{"formula": "MnSn2Te4", "sg": "C2/m", "xc": "r²SCAN+rVV10", "stiffness matrix element C11 [GPa]": 61.2, "stiffness matrix element C12 [GPa]": 30.8, "stiffness matrix element C13 [GPa]": 28.9, "stiffness matrix element C22 [GPa]": 69.9, "stiffness matrix element C23 [GPa]": 27.8, "stiffness matrix element C33 [GPa]": 50.4}
{"formula": "InSb3Se6", "sg": "P21/m", "xc": "r²SCAN+rVV10", "stiffness matrix element C11 [GPa]": 50.0, "stiffness matrix element C12 [GPa]": 11.2, "stiffness matrix element C13 [GPa]": 12.5, "stiffness matrix element C22 [GPa]": 80.4, "stiffness matrix element C23 [GPa]": 24.3, "stiffness matrix element C33 [GPa]": 33.3}
{"formula": "Fe8Ba8O21", "sg": "P1", "xc": "r²SCAN+U", "stiffness matrix element C11 [GPa]": 188, "stiffness matrix element C12 [GPa]": 64.3, "stiffness matrix element C13 [GPa]": 50.5, "stiffness matrix element C22 [GPa]": 193, "stiffness matrix element C23 [GPa]": 57.1, "stiffness matrix element C33 [GPa]": 196}
{"formula": "monoclinic erbium orthoniobate", "xc": "DFT (r2SCAN)", "stiffness matrix element C44 [GPa]": 56.8, "stiffness matrix element C55 [GPa]": 93.0, "stiffness matrix element C66 [GPa]": 58.7, "stiffness matrix element C15 [GPa]": 26.0, "stiffness matrix element C25 [GPa]": -4.2, "stiffness matrix element C35 [GPa]": -27.0}
{"formula": "InZnLa2", "sg": "Fm-3m", "xc": "DFT (r2SCAN)", "stiffness matrix element C11 [GPa]": 62.2, "stiffness matrix element C12 [GPa]": 41.6, "stiffness matrix element C44 [GPa]": 31.6}
{"formula": "PbCa3I8", "sg": "R-3m", "xc": "r²SCAN+rVV10", "stiffness matrix element C11 [GPa]": 30.3, "stiffness matrix element C12 [GPa]": 9.8, "stiffness matrix element C13 [GPa]": 7.9, "stiffness matrix element C33 [GPa]": 18.6, "stiffness matrix element C44 [GPa]": 5.3, "stiffness matrix element C14 [GPa]": 0.4}
{"formula": "BaV2(P2O7)2", "sg": "C2/c", "xc": "r²SCAN+U", "stiffness matrix element C46 [GPa]": 11.4}
{"formula": "Ta2Hf2C3", "sg": "C2/m", "xc": "DFT (r2SCAN)", "stiffness matrix element C11 [GPa]": 396, "stiffness matrix element C12 [GPa]": 125, "stiffness matrix element C13 [GPa]": 159, "stiffness matrix element C22 [GPa]": 456, "stiffness matrix element C23 [GPa]": 108, "stiffness matrix element C33 [GPa]": 466}
{"formula": "C14H13NO2", "sg": "P-1", "xc": "r²SCAN+rVV10", "stiffness matrix element C24 [GPa]": 4.5, "stiffness matrix element C25 [GPa]": -0.1, "stiffness matrix element C26 [GPa]": 0.5, "stiffness matrix element C34 [GPa]": 2.6, "stiffness matrix element C35 [GPa]": -1.9, "stiffness matrix element C36 [GPa]": -1.9}
{"formula": "Nb2VSe6", "sg": "P-1", "xc": "r²SCAN+rVV10", "stiffness matrix element C11 [GPa]": 96.6, "stiffness matrix element C12 [GPa]": 9.4, "stiffness matrix element C13 [GPa]": 12.3, "stiffness matrix element C22 [GPa]": 37.2, "stiffness matrix element C23 [GPa]": 26.8, "stiffness matrix element C33 [GPa]": 57.8}
{"formula": "Pt5LaSb", "sg": "R-3", "xc": "DFT (r2SCAN)", "remark": "elastically unstable", "stiffness matrix element C15 [GPa]": 6.1}
{"formula": "Zr2Hf5Sc", "sg": "Fmm2", "xc": "DFT (r2SCAN)", "stiffness matrix element C11 [GPa]": 177, "stiffness matrix element C12 [GPa]": 61.2, "stiffness matrix element C13 [GPa]": 58.7, "stiffness matrix element C22 [GPa]": 176, "stiffness matrix element C23 [GPa]": 60.7, "stiffness matrix element C33 [GPa]": 176}
{"formula": "HfTi5N4", "sg": "C2/m", "xc": "DFT (r2SCAN)", "stiffness matrix element C46 [GPa]": -13.6}
{"formula": "SnCd2SiAs4", "sg": "I-42m", "xc": "r²SCAN+rVV10", "stiffness matrix element C11 [GPa]": 82.9, "stiffness matrix element C12 [GPa]": 52.2, "stiffness matrix element C13 [GPa]": 50.8, "stiffness matrix element C33 [GPa]": 96.7, "stiffness matrix element C44 [GPa]": 35.5, "stiffness matrix element C66 [GPa]": 39.7}
{"formula": "Ir5Ni", "sg": "Cm", "xc": "DFT (r2SCAN)", "stiffness matrix element C46 [GPa]": 33.0}
{"formula": "Fe3O5B", "sg": "P2/m", "xc": "r²SCAN+U", "stiffness matrix element C44 [GPa]": 29.1, "stiffness matrix element C55 [GPa]": 90.0, "stiffness matrix element C66 [GPa]": 55.7, "stiffness matrix element C15 [GPa]": -8.8, "stiffness matrix element C25 [GPa]": 4.1, "stiffness matrix element C35 [GPa]": -12.6}
{"formula": "L12 titanium trialuminide", "sg": "Pm-3m", "xc": "DFT (r2SCAN)", "stiffness matrix element C11 [GPa]": 208, "stiffness matrix element C12 [GPa]": 70.2, "stiffness matrix element C44 [GPa]": 86.2}
{"formula": "CuMn2P3O12", "sg": "P-1", "xc": "r²SCAN+U", "stiffness matrix element C11 [GPa]": 209, "stiffness matrix element C12 [GPa]": 49.2, "stiffness matrix element C13 [GPa]": 63.9, "stiffness matrix element C22 [GPa]": 163, "stiffness matrix element C23 [GPa]": 43.0, "stiffness matrix element C33 [GPa]": 111}
{"formula": "AsOF", "sg": "Cc", "xc": "r²SCAN+rVV10", "stiffness matrix element C11 [GPa]": 47.0, "stiffness matrix element C12 [GPa]": 1.2, "stiffness matrix element C13 [GPa]": 2.4, "stiffness matrix element C22 [GPa]": 24.3, "stiffness matrix element C23 [GPa]": 12.3, "stiffness matrix element C33 [GPa]": 60.9}
{"formula": "CsC2N2I3", "sg": "Pmmn", "xc": "r²SCAN+rVV10", "stiffness matrix element C11 [GPa]": 16.0, "stiffness matrix element C12 [GPa]": 3.2, "stiffness matrix element C13 [GPa]": 5.8, "stiffness matrix element C22 [GPa]": 27.8, "stiffness matrix element C23 [GPa]": 12.6, "stiffness matrix element C33 [GPa]": 15.8}
{"formula": "AlZnCu2Pt2Ti2", "sg": "P-4m2", "xc": "DFT (r2SCAN)", "stiffness matrix element C11 [GPa]": 265, "stiffness matrix element C12 [GPa]": 97.1, "stiffness matrix element C13 [GPa]": 168, "stiffness matrix element C33 [GPa]": 193, "stiffness matrix element C44 [GPa]": 80.7, "stiffness matrix element C66 [GPa]": 11.3}
{"formula": "samarium oxide bromide", "sg": "P4/nmm", "xc": "r²SCAN+rVV10", "stiffness matrix element C11 [GPa]": 151, "stiffness matrix element C12 [GPa]": 44.1, "stiffness matrix element C13 [GPa]": 29.7, "stiffness matrix element C33 [GPa]": 21.4, "stiffness matrix element C44 [GPa]": 29.4, "stiffness matrix element C66 [GPa]": 57.8}
{"formula": "CeTl2I6", "sg": "R-3", "xc": "r²SCAN+rVV10", "stiffness matrix element C15 [GPa]": 1.6}
{"formula": "Ga3PtMg4", "sg": "Pmm2", "xc": "DFT (r2SCAN)", "stiffness matrix element C11 [GPa]": 56.3, "stiffness matrix element C12 [GPa]": 53.2, "stiffness matrix element C13 [GPa]": 41.5, "stiffness matrix element C22 [GPa]": 129, "stiffness matrix element C23 [GPa]": 51.6, "stiffness matrix element C33 [GPa]": 136}